Calculated properties

## Cr₂CdSrO₈ in No. 119
PET-OMAD-S (machine-learned potential) results
volume: 14 Å³/atom

## strontium hafnium sulfide in No. 140
r²SCAN results
volume: 23 Å³/atom

## WC₂ in No. 166
optB86b-vdW results
volume: 9 Å³/atom

## Sb2S2Te in I4/mmm
PET-OMAD-S (machine-learned potential) results
volume: 25 Å³/atom

## MgMn2Hg2Te5 in Cm
PET-OMat-S (machine-learned potential) results
volume: 34 Å³/atom

## Al₅Co₂Ta in No. 139
MACE-MPA-0 (machine-learned potential) results
volume: 14 Å³/atom

## HgAg₂GeSe₂Te₂ in No. 1, P1 ordering, 67% unlike pairs
PET-OMat-S (machine-learned potential) results
volume: 30 Å³/atom

## LuFeGe2 in Cmcm, -4.5% biaxial strain in the (001) plane
r²SCAN results
volume: 17 Å³/atom

## Al₅Pt₂Ti in No. 139, uniaxially strained by +1.2% along [100]
PET-OMAD-S (machine-learned potential) results
volume: 15 Å³/atom

## Al₂FeLaO₆ in No. 123
GGA-PBEsol results
remark: not the ground state
volume: 10 Å³/atom

## trigonal Ge₂Bi₂Te₅, (0001) in-plane biaxial strain of -1.6%
LDA results
volume: 29 Å³/atom

## NiCaSi₂ in No. 194, uniaxially strained by +2% along [0001]
r²SCAN results
volume: 17 Å³/atom